Computed values

At the r2SCAN level, a (20-1)-oriented surface of Ti8C3N4 in C2/m, No. 12 shows an E_surf of 1.7 J/m2.

At the r2SCAN level, the (310) surface of AgZnGaTe3 in C2221 shows an E_surf of 0.3 J/m2.

At the r2SCAN level, a (20-25)-oriented surface of lithium metavanadate in R-3, No. 148 shows an E_surf of 0.5 J/m2.

At the r2SCAN+rVV10 level, Bi5GaZn2 in Cm, No. 8 shows an atomic volume of 27 A^3/atom.

According to r2SCAN, InNi2Th in Pmma, No. 51 has a formation energy per atom of -0.4 eV per atom.

At the r2SCAN+rVV10 level, magnesium thioaluminate in P-3m1, No. 164 shows a B_0 of 43 GPa.

At the r2SCAN+rVV10 level, ordered GaTe0.25Se0.75 in P63mc, No. 186 shows an atomic volume of 26 A^3/atom.

At the r2SCAN+rVV10 level, cesium magnesium hexacyanoferrate(II) in Fm-3m, No. 225 shows a net magnetization of 0.0 Bohr magnetons per atom.

At the r2SCAN, against HSE06's band edges level, Au(Mg) in BeMgSe2 in I-42d, No. 122 shows an acceptor ionisation energy (E_A − E_V) of 1.63 eV and a deepest defect transition level, from the nearer of the VBM and CBM of 1.63 eV.

According to r2SCAN, Rh23CrNb8 in P4/mmm, No. 123 has an atomic volume of 14 A^3/atom.

At the r2SCAN level, BiInTi6 in Pm-3, No. 200 shows a formation energy per atom of -0.2 eV per atom.

According to RPBE, a (111)-oriented surface of Ti3O4F in C2/m, No. 12 has a H adsorption energy (RPBE) of -0.446 eV.

According to RPBE, a (-211)-oriented surface of Pd13Ge2 in P-1, No. 2 has an E_surf of 1.1 J/m2.

At the r2SCAN level, FeB-type hafnium monoboride in Pnma, No. 62 shows a ρ_calc of 12.17 g/cm³, a signed distance to the hull of all other phases (positive above) of 14 meV atom⁻¹, a cohesion energy of 7.07 eV per atom and a density of states at the Fermi level of 0.37 per eV per atom. When HfB (Pnma) is measured, the density is 12.19 g/cm³ (orthorhombic).

At the r2SCAN level, Ti3Nb13 in Amm2 shows a shear modulus G of 24 GPa and an elastic modulus (E) of 67 GPa.

According to the study of a defect (r2SCAN, against HSE06's band edges, with one trapped carrier's self-interaction removed), Al(Si) in silicon dioxide in Ibam, No. 72 has a ΔH_f of the defect at E_F = E_VBM + E_g/2 in its most favorable growth limit of 0.39 eV.